PBEsol predicts that Gd1 La1 Ru4 Si4 (space group Cmmm) ((010) in-plane biaxial strain of +0.5%) has a volume of 17.0 A^3/atom.
PBE gives Ti1 W3 (space group Ama2) a volume of 16.3 A^3/atom.